DFT results

- C2MoNb2Ta (P3m1): PET-OMAD-S (machine-learned potential) (remark: without LO-TO splitting) top zone-centre optical mode 659 1/cm
- VMo2TaS8 (Pmm2), +4.5% shear strain between [010] and [100]: rVV10 (remark: without LO-TO splitting) top zone-centre optical mode 404 1/cm
- AlAsO4 (P3121), +0.75% biaxial strain parallel to (0001): hybrid DFT (HSE06) (remark: without LO-TO splitting) top zone-centre optical mode 1048 1/cm
- antiperovskite InNNi3: hybrid DFT (HSE06) (remark: without LO-TO splitting) top zone-centre optical mode 560 1/cm
- CdHgS4Zn2 (Cm), at 6 gigapascals: Stillinger-Weber (force field) (remark: without LO-TO splitting) top zone-centre optical mode 484 1/cm
- Ag2Au4CdZn (I4/mmm), uniaxial strain ε = +3% along [110]: DFT (r2SCAN) (remark: without LO-TO splitting) top zone-centre optical mode 156 1/cm
- NaAuBaTeSe (P2), -1.6% uniaxial strain along [010]: DFT (r2SCAN) (remark: without LO-TO splitting) top zone-centre optical mode 223 1/cm
- CN3Nb3Ti (P4mm): DFT-PBEsol (remark: without LO-TO splitting) top zone-centre optical mode 623 1/cm
- AuMg3Rh2 (Cmmm): PET-OMat-S (machine-learned potential) (remark: without LO-TO splitting) top zone-centre optical mode 300 1/cm
- CoO2SSi (Pmc21), at 4 gigapascals: rVV10 (remark: without LO-TO splitting) top zone-centre optical mode 873 1/cm
- CuPS3 (P42/mnm), uniaxial strain ε = +1.2% along [001]: DFT-PBEsol (remark: without LO-TO splitting) top zone-centre optical mode 558 1/cm
- half-Heusler HfPbPt (F-43m): DFT (r2SCAN) (remark: without LO-TO splitting) top zone-centre optical mode 153 1/cm